{"compound": "W₃GaN", "space_group": "Pm3̄m", "method": "GGA-PBE", "E_f [eV per atom]": 0.13}
{"compound": "BaTiO₂", "space_group": "R3m", "method": "GGA-PBE", "E_f [eV per atom]": -2.10}
{"compound": "SiNbO4", "space_group": "R-3m", "method": "SCAN", "remark": "doubtful: it includes the strain energy of another functional's geometry", "E_f [eV per atom]": -2.12}
{"compound": "ScYAl₂O₆", "space_group": "P3̄m1", "method": "MACE-MPA-0 (machine-learned potential)", "E_f [eV per atom]": -3.38}